Computed values

## Y2CoCuC (P4/mmm)
r2SCAN results
⟨q_Bader⟩(Y): 1.67 e
⟨q_Bader⟩(Co): -0.34 e
⟨q_Bader⟩(Cu): -1.32 e
⟨q_Bader⟩(C): -1.68 e

## LiTaH4 (P4/mmm)
r2SCAN results
⟨q_Bader⟩(Li): 0.89 e
⟨q_Bader⟩(Ta): 1.60 e
⟨q_Bader⟩(H): -0.62 e

## Sr2HgBi2 (Cmc21)
r2SCAN+rVV10 results
⟨q_Bader⟩(Sr): 1.39 e
⟨q_Bader⟩(Hg): -0.44 e
⟨q_Bader⟩(Bi): -1.17 e

## Al4VO7 (Cmcm)
r2SCAN+U results
⟨q_Bader⟩(Al): 2.56 e
⟨q_Bader⟩(V): 1.56 e
⟨q_Bader⟩(O): -1.69 e

## Cs2LiAlH6 (P-3m1)
r2SCAN results
⟨q_Bader⟩(Cs): 0.80 e
⟨q_Bader⟩(Li): 0.87 e
⟨q_Bader⟩(Al): 2.33 e
⟨q_Bader⟩(H): -0.80 e

## NaBaInTe3 (P21/m)
r2SCAN+rVV10 results
⟨q_Bader⟩(Na): 0.85 e
⟨q_Bader⟩(Ba): 1.42 e
⟨q_Bader⟩(In): 0.78 e
⟨q_Bader⟩(Te): -1.02 e

## La2PdPt3Sn4 (P-4m2)
r2SCAN results
⟨q_Bader⟩(La): 1.64 e
⟨q_Bader⟩(Pd): -0.74 e
⟨q_Bader⟩(Pt): -1.42 e
⟨q_Bader⟩(Sn): 0.43 e

## La2Ni4CuGe3 (P-4m2)
r2SCAN results
⟨q_Bader⟩(La): 1.55 e
⟨q_Bader⟩(Ni): -0.40 e
⟨q_Bader⟩(Cu): -0.19 e
⟨q_Bader⟩(Ge): -0.43 e

## Cs2S2 (Immm)
r2SCAN+rVV10 results
⟨q_Bader⟩(Cs): 0.79 e
⟨q_Bader⟩(S): -0.79 e

## PbSn(AsO4)2 (C2/m)
r2SCAN results
⟨q_Bader⟩(Pb): 1.57 e
⟨q_Bader⟩(Sn): 2.68 e
⟨q_Bader⟩(As): 2.84 e
⟨q_Bader⟩(O): -1.24 e

## Y8CoAl3 (P63mc)
r2SCAN results
⟨q_Bader⟩(Y): 1.24 e
⟨q_Bader⟩(Co): -2.93 e
⟨q_Bader⟩(Al): -2.34 e

## Lu2OsB6 (Pbam)
r2SCAN results
⟨q_Bader⟩(Lu): 1.71 e
⟨q_Bader⟩(Os): -0.16 e
⟨q_Bader⟩(B): -0.55 e